Simulation summary

LiH₂N (space group P4₂/ncm, no. 138) was studied in PBE, where its directionally averaged hole effective mass (harmonic mean) equals 1.529 m_0.
SrCaTi₂O₆ (strontium calcium titanium oxide) (space group P4/mmm, no. 123) (keeping the BaCaTi₂O₆ lattice) was studied in LAK (remark: doubtful), where its directionally averaged hole effective mass (harmonic mean) equals 1.193 m_0.
Cd₂SeSO₈ (space group Pm, no. 6) was studied in PBE (remark: doubtful), where its directionally averaged hole effective mass (harmonic mean) equals 2.181 m_0.
Na₃SbO₄ (space group P-43n, no. 218) (biaxial ε∥ = -2%, (111) plane) was studied in r²SCAN, where its directionally averaged hole effective mass (harmonic mean) equals 2.920 m_0.
Within r²SCAN, LaYSi₂O₇ (space group C2, no. 5) (remark: doubtful) is found to have a directionally averaged hole effective mass (harmonic mean) of 2.418 m_0.
ordered Ga₀.₁₂₅Al₀.₈₇₅P (space group Pm, no. 6) was studied in optB88-vdW, where its directionally averaged hole effective mass (harmonic mean) equals 0.424 m_0.
Pd₃Nb₂Se₈ (palladium niobium selenide) (space group Pbam, no. 55) (biaxial ε∥ = -1.2%, (010) plane) was studied in PBE, where its directionally averaged hole effective mass (harmonic mean) equals 4.231 m_0, its E_strain equals 1.412 meV atom⁻¹ and its average in-plane stress (σxx + σyy)/2 (tensile > 0) equals -0.827 GPa.
Ga₂AlN₃ (gallium aluminum nitride) (space group Imm2, no. 44) was studied in LDA, where its directionally averaged hole effective mass (harmonic mean) equals 0.479 m_0.
cubic perovskite YAlO3 (space group Pm-3m) was studied in optB88-vdW, where its directionally averaged hole effective mass (harmonic mean) equals 0.754 m_0, its shear modulus (VRH average) equals 145.4 GPa, its E_VRH equals 353.1 GPa, its elastic modulus C11 equals 381.9 GPa and its elastic modulus C12 equals 118.0 GPa.
BaK₂GeO₄ (space group I-4, no. 82) (under 12 GPa) was studied in AM05, where its directionally averaged hole effective mass (harmonic mean) equals 1.778 m_0.
SrAl2ZrO6 (space group I-42m) was studied in PBE+U, where its directionally averaged hole effective mass (harmonic mean) equals 0.988 m_0.
Within WC, a two-dimensional (2D) nanosheet of PbSnO₂ (lead tin oxide) (in-plane εxx = εyy = +1.6%) is found to have a directionally averaged hole effective mass (harmonic mean) of 2.761 m_0, an E_strain of 3.635 meV atom⁻¹ and an average in-plane stress (tensile positive) of 0.915 N/m.
Within mBJ, LiBiO₃ (lithium bismuth oxide) (space group R-3c, no. 167) (remark: doubtful) is found to have a directionally averaged hole effective mass (harmonic mean) of 3.078 m_0.
Within mBJ, YLuTa₂O₈ (yttrium lutetium tantalum oxide) (space group C2, no. 5) (biaxial ε∥ = -2.4%, (001) plane) (remark: doubtful) is found to have a directionally averaged hole effective mass (harmonic mean) of 2.622 m_0.
CdCO₃ (space group Pnma, no. 62) was studied in PBE (remark: doubtful), where its directionally averaged hole effective mass (harmonic mean) equals 2.215 m_0.
SnSi3C4 (space group P-43m) was studied in GFN1-xTB (tight binding) (remark: doubtful), where its directionally averaged hole effective mass (harmonic mean) equals 1.005 m_0.